Computed values

Task: estimate the HSE result for a neutral Na-on-Ag antisite (NaAg) in tetragonal AgNa2O4P [I-42m, No. 121] (32-atom cell, from the pure elements) (remark: doubtful: it includes the strain energy of another functional's geometry).
Answer: E_form -2.8 eV

Q: What does GGA-PBEsol give for Cu substituting for Au in Ti6PtAu [Pm-3] (1 in 4)?
A: The substitutional energy is 1.4 eV.

Q: What does HSE give for the neutral Si vacancy (VSi) in hexagonal OSi3Ti5 [P63/mcm, No. 193] (36-atom cell, from the pure elements) (remark: doubtful: it includes the strain energy of another functional's geometry)?
A: The E_form is 3.7 eV.

Q: What does GGA-PBEsol give for Sn substituting for In (site 2 of 2) in In3Ga2AlSb6 [P-4m2] (1 in 6)?
A: The calculated E_gap (HOMO-LUMO) is 0.000 eV.